Simulation summary

| formula | space group | theory | softest optical mode frequency at q = 0 (negative if unstable) [1/cm] |
|---|---|---|---|
| MoIr3 | P63/mmc, #194 | DFT-r2SCAN | 101.0 |
| AgZnAlSe3 | Cm | DFT-HSE06 | 41.45 |